Simulation summary

| crystal | symmetry | functional | remark | E_form [eV/atom] | lab value |
|---|---|---|---|---|---|
| Cu3Ti5 | P4/mmm, No. 123 | PBEsol | - | -0.10 | - |
| Bi2Ga2In3 | C2/m, No. 12 | PBEsol | - | 0.07 | - |
| AgK5O2S | P4/mmm, No. 123 | HSE06 | - | -1.00 | - |
| As2Te5 | Fdd2, No. 43 | PBEsol | - | 0.14 | - |
| TiSrGe | P4/nmm, No. 129 | AM05 | doubtful: it includes the strain energy of another functional's geometry | -0.45 | - |
| Al2Se2Te | I4_1md, No. 109 | r2SCAN | - | -0.88 | - |
| GaTi3B4 | Pmmm, No. 47 | r2SCAN+rVV10 | doubtful: it includes the strain energy of another functional's geometry | -0.92 | - |
| IrSiTe | P2_1/c, No. 14 | r2SCAN+rVV10 | - | -0.55 | - |
| SnAgCu | R-3m, No. 166 | r2SCAN+SOC | - | 0.11 | - |
| GaAlIn2Se4 | Cm, No. 8 | HSE06 | - | -0.67 | - |
| WMoTi2Ge4Si4 | C222, No. 21 | TPSS | doubtful: it includes the strain energy of another functional's geometry | -0.37 | - |
| Al7GaP8 | P3m1, No. 156 | PBEsol | - | -0.55 | - |
| Ru2W2V3Ta5 | I4mm, No. 107 | r2SCAN | - | -0.21 | - |
| Cs3RbCl4 | Cmmm | PBEsol | - | -2.01 | - |
| NbMg5O6 | C2/m, No. 12 | HSE06 | doubtful: a missing or small moment may come from starting with too little spin, or none | -2.32 | - |
| AuIrTi4 | P4/mmm, No. 123 | PBEsol | - | -0.54 | - |
| chalcopyrite ZnGeAs2 | I-42d | HSE06 | - | -0.24 | formation enthalpy = -73.2 kJ/mol |
| W2ZrC | P6_3/mmc, No. 194 | HSE06 | - | 0.05 | - |
| Ti3Te | P6_3/mmc, No. 194 | PET-OMAD-S (machine-learned potential) | - | -0.34 | - |
| PtTiSi | P6_3mc, No. 186 | r2SCAN | - | -1.00 | - |
| Mo2IrRh | Pmm2 | PBEsol | - | -0.28 | - |
| Rb2PdCl2FBr | Amm2 | r2SCAN | - | -1.77 | - |
| In2Pd3 | I4/mmm, No. 139 | vdW-DF-C09 | doubtful: it includes the strain energy of another functional's geometry | -0.45 | - |
| Al3V4 | I4/mmm, No. 139 | PET-OMat-S (machine-learned potential) | - | -0.19 | - |
| CuTaHf2 | P4/mmm, No. 123 | HSE06 | - | 0.00 | - |
| AuKCs3Cl3 | P4/mmm, No. 123 | PBEsol | - | -1.50 | - |
| Cr3VB2 | Fmm2, No. 42 | PET-OMat-S (machine-learned potential) | - | -0.43 | - |
| SrGaB2O6 | R-3 | LDA | - | -2.60 | - |
| PbAg2Se2O8 | R-3m, No. 166 | PBEsol | - | -0.64 | - |
| WZn3N4 | I-42m, No. 121 | PET-MAD-S 1.6 (machine-learned potential) | - | -0.45 | - |
| NbTe2Cl2 | C2/m, No. 12 | r2SCAN+D3(BJ) | - | -0.91 | - |
| Mg2Cs2PAs | P4mm, No. 99 | r2SCAN | - | -0.81 | - |